Simulation summary

| formula | space group | system | method | remark | result |
|---|---|---|---|---|---|
| hexagonal PdNi5 (10-10) | P-62m, no. 189 | 11.3 Å film | HSE06 hybrid DFT | - | N(E) within ~0.2 eV of EF 0.218 states/eV per atom; spin polarisation of the electronic states near the Fermi level 9.56 %; largest local spin magnetic moment μ_spin 1.039 μB |
| TiTaSi | - | (100) film, about 11 Å thick (on the ordered crystal's own axes) | HSE06 hybrid DFT | - | N(E) within ~0.2 eV of EF 0.534 states/eV per atom |
| tetragonal Ba2RhPdGa (101) | P4/nmm, no. 129 | 8.5 Å film | HSE06 hybrid DFT | - | N(E) within ~0.2 eV of EF 0.448 states/eV per atom |
| trigonal ScHf2N3 (10-10) | P-3m1, no. 164 | 11.0 Å film | HSE06 hybrid DFT | - | N(E) within ~0.2 eV of EF 0.214 states/eV per atom |
| tetragonal CaNi2SiAs (100) | I4mm, no. 107 | 7.9 Å film | BLYP | - | N(E) within ~0.2 eV of EF 0.603 states/eV per atom |
| YPd2Ga | - | (100) thin film, about 7 Å thick, with Si for the outermost Ga | HISS | doubtful: the average over energy may be far from the value at the Fermi level itself, and can even change the other way | N(E) within ~0.2 eV of EF 0.385 states/eV per atom |
| tetragonal Hf2Ru (101) | P4/mmm, no. 123 | 12.3 Å film | optPBE-vdW | - | N(E) within ~0.2 eV of EF 0.843 states/eV per atom |
| tetragonal TaPd (110) | P4/nmm, no. 129 | 4.6 Å film | DFT (PBEsol) | - | N(E) within ~0.2 eV of EF 1.248 states/eV per atom |
| orthorhombic TiRh2 (010) | Pnma, no. 62 | 8.2 Å film | HSE12s | - | N(E) within ~0.2 eV of EF 0.497 states/eV per atom |
| tetragonal BaNiSi | P4/nmm, no. 129 | - | rMS-RPBEl | - | N(E) within ~0.2 eV of EF 0.673 states/eV per atom |
| tetragonal W2MoGe2Si4 (110) | I4mm, no. 107 | 9.1 Å film | HSE06 hybrid DFT | - | N(E) within ~0.2 eV of EF 0.359 states/eV per atom |
| tetragonal Zr4AuGe (101) | P4/mcc, no. 124 | 8.4 Å film | SCAN+rVV10 | - | N(E) within ~0.2 eV of EF 0.955 states/eV per atom |
| V8Ru | I4/mmm | (101) surface, 11.2 Å film | r2SCAN+SOC | - | N(E) within ~0.2 eV of EF 1.183 states/eV per atom |
| rhombohedral Y2Pt6P (0001) | R-3m, no. 166 | 5.7 Å film | DFT (PBEsol) | doubtful | N(E) within ~0.2 eV of EF 0.330 states/eV per atom |
| CaLa2Pt2PdSn3 | Amm2 | - | HISS | - | N(E) within ~0.2 eV of EF 0.304 states/eV per atom |
| monoclinic ordered Hf0.5Ti0.5N (100) | C2/m, no. 12 | 9.3 Å film | DFT-LDA | - | N(E) within ~0.2 eV of EF 0.399 states/eV per atom |
| MgYPt2Si2 | P-3m1 | - | r2SCAN+SOC | - | N(E) within ~0.2 eV of EF 0.351 states/eV per atom |
| monoclinic Sr2Ag2Ge (100) | C2/c, no. 15 | 9.8 Å film | DFT-LDA | - | N(E) within ~0.2 eV of EF 0.495 states/eV per atom |
| tetragonal ordered W0.5Mo0.5Al (110) | P4mm, no. 99 | 6.8 Å film | HSE06 hybrid DFT | - | N(E) within ~0.2 eV of EF 0.497 states/eV per atom |
| orthorhombic Sc4O (110) | Cmce, no. 64 | 8.4 Å film | HSE06 hybrid DFT | - | N(E) within ~0.2 eV of EF 0.949 states/eV per atom |
| tetragonal Zr4VCN4 (110) | I4mm, no. 107 | 4.5 Å film | DFT (PBEsol) | - | N(E) within ~0.2 eV of EF 0.559 states/eV per atom; largest local spin magnetic moment μ_spin 0.000 μB |
| trigonal Mg6PtAg2 (10-10) | P-3m1, no. 164 | 4.1 Å film | MS-PBEl | doubtful | N(E) within ~0.2 eV of EF 0.368 states/eV per atom |
| Cr2Pt6B | - | (111) thin film, about 14 Å thick (on the ordered crystal's own axes), with Mo for the outermost Cr | HSE12 | - | N(E) within ~0.2 eV of EF 0.178 states/eV per atom; spin polarisation of the electronic states near the Fermi level 57.24 %; largest local spin magnetic moment μ_spin 3.653 μB |
| orthorhombic V2TiO5 (001) | Cmcm, no. 63 | 4.9 Å film | DFT (PBEsol) | - | N(E) within ~0.2 eV of EF 0.528 states/eV per atom; spin polarisation of the electronic states near the Fermi level 98.34 % |